DFT results

amorphous InGaZnO4 of low density (4.75 g/cm³), O atom (bonded to 2 In and 1 Ga; to 3 In and 1 Ga without the defect; 2.51 Å from the defect) at an O vacancy holding two H (charge +2; as one H on metal and a hydroxyl; the missing O was bonded to 2 In and 1 Ga; nearest metals Ga at 1.7 Å, In at 2.0 Å, In at 2.3 Å, In at 3.6 Å and Zn at 4.6 Å) / LAK on r²SCAN geometries (remark: such values missed their lab check; a learned potential made the glass) / C_Q(¹⁷O) 5.09 MHz
In-Ga-Zn oxide (amorphous, 5:1:6 metal atomic ratio), O atom (bonded to 1 In and 3 Zn at 1.88 to 2.26 Å), melt-quench model no. 1, without defects / LAK on r²SCAN geometries (remark: such values missed their lab check; a learned potential made the glass) / C_Q(¹⁷O) -2.20 MHz
In-Ga-Zn oxide (amorphous, 2:1:1 metal atomic ratio), O atom (bonded to 2 In, 1 Ga and 1 Zn; 3.87 Å from the defect) at an O vacancy holding one H (charge -1; as H on metal; the missing O was bonded to 2 In and 1 Ga; nearest metals Ga at 1.5 Å, In at 1.7 Å, In at 2.3 Å, Ga at 3.8 Å and In at 3.9 Å) / HSE06 on r²SCAN geometries (remark: such values missed their lab check; a learned potential made the glass; metals trap two of the electrons, and in HSE06 such forms are almost never as stable as charge +1) / C_Q(¹⁷O) 2.27 MHz
In-Ga-Zn oxide (amorphous, 1:1:4 metal atomic ratio), O atom (bonded to 1 Ga and 2 Zn; 2.91 Å from the defect) at interstitial H (charge +1; as a hydroxyl; nearest metals Ga at 2.5 Å, Zn at 2.5 Å, Zn at 2.5 Å, Zn at 2.6 Å and Zn at 2.9 Å) / HSE06 on r²SCAN geometries (remark: such values missed their lab check; a learned potential made the glass) / C_Q(¹⁷O) 4.95 MHz